a regular Si atom (as a self-trapping site) near the interface of HfO2/nitrided SiO2 on Si(001) (1.2 Å into the amorphous SiO2 from interface 2, the first interface of SiO2 with HfO2, at a site bonded to 4 O, Fermi level at the VBM of Si) was studied in r²SCAN (remark: one site in one model; not checked against measurements), where its formation energy from the neutral site as built (charge 0) equals 0.00 eV.